Simulation summary

Formula, Symmetry, System, Theory, Remark, ²⁷Al CQ [MHz], Local spin population from Voronoi analysis [electrons]
wurtzite AlN, P63mc, "interstitial N, charge 0, spin 1/2, about Cs symmetry, nucleus: Al with 4 N at 1.83 to 1.88 Å, 1.83 Å from the atom with the most spin", PBEsol on HSE06 geometries, -, 8.68, -0.001
alpha-Al2O3, R-3c, "Fe_i defect, charge 0, spin 1, about S6 symmetry, nucleus: Al with 6 O at 1.84 to 1.98 Å, 3.68 Å from the atom with the most spin, mean of 6 alike", PBEsol on HSE06 geometries, -, -3.21, 0.002
ferroelectric orthorhombic HfO2, -, "Al_Hf defect, charge 0, spin 1/2, about C1 symmetry, nucleus: Al with 6 O at 1.91 to 2.01 Å, part of the defect, 1.97 Å from the atom with the most spin", r2SCAN on HSE06 geometries, "a lower, rearranged state exists; the electron may be partly the host's own", 3.02, -0.009
4H-CSi, P63mc, "Al_Si defect, 4H polytype, charge 0, spin 1/2, on the hexagonal site of Si, about C1 symmetry, nucleus: Al with 4 C at 1.97 to 2.01 Å, part of the defect, 2.01 Å from the atom with the most spin", r2SCAN on HSE06 geometries, the cell is far too small for this state; sensitive to the k-mesh, 3.19, 0.011